compound & space group & functional & hole-band spin splitting [meV] & spin-splitting parameter α of the valence band [eV Å] & conduction-band spin splitting [meV] & spin-splitting parameter α of the conduction band [eV Å] \\
\hline
Lu1 O6 Rh1 Sr3 & R-3c & r2SCAN with spin–orbit coupling & 0.00 & 0.00 & 0.00 & 0.00 \\